DFT results

We ran PBEsol on substitutional Ti on the Cu site (Ti_Cu) in Cu2ZnSnS4 (I-42m, No. 121) (1 of 8 replaced) (remark: doubtful: the moment doesn't fit the electron count, so bands are partly filled on this k-mesh) and found that its net spin moment of the cell is 0.519 μB and its largest spin moment on one atom is 0.265 μB.